DFT results

r2SCAN ΔSCF gives a Hf atom (bonded to 4 O at 1.97 to 2.08 Å, 1 Pt at 2.67 Å and 1 N at 2.74 Å; bonded to the added N; 2.5 Å into the monoclinic HfO2(010) from the electrode's outer plane) at interstitial N (1.2 Å outside the electrode's outer plane) in a stack of Pt(111)/monoclinic HfO2(010)/Pt(111) stack (remark: atoms' shifts narrowly missed their lab check; one small model of the interface; the shift's zero is unsure by a few tenths of an eV; the frozen core made Hf's shifts 21% too large in test molecules) a Hf 4f XPS chemical shift relative to the average binding energy 3–5.5 Å from the metal electrode in defect-free monoclinic HfO2(010) of -0.43 eV.